At the r2SCAN+U level, Li₂TiSiO₅ in P-1 shows a computed smallest direct band-gap energy Eg,dir of 4.35 eV.